Simulation summary

Q: What does DD-RSH-CAM with spin-orbit coupling give for PaO2Br (Cmcm, No. 63)?
A: The theoretical minimum direct energy gap less the fundamental gap with the dielectric-dependent range-separated hybrid DD-RSH-CAM is 0.08 eV.

Q: What does DD-RSH-CAM with spin-orbit coupling give for ordered W0.5Mo0.5Se2 (P-6m2, No. 187)?
A: The theoretical minimum direct energy gap less the fundamental gap with the dielectric-dependent range-separated hybrid DD-RSH-CAM is 0.23 eV.

Q: What does DD-RSH-CAM with spin-orbit coupling give for SrAgP (P63/mmc, No. 194)?
A: The theoretical minimum direct energy gap less the fundamental gap with the dielectric-dependent range-separated hybrid DD-RSH-CAM is 0.00 eV.

Q: What does DD-RSH-CAM with spin-orbit coupling give for BiNbO4 (C2/c)?
A: The theoretical minimum direct energy gap less the fundamental gap with the dielectric-dependent range-separated hybrid DD-RSH-CAM is 0.08 eV.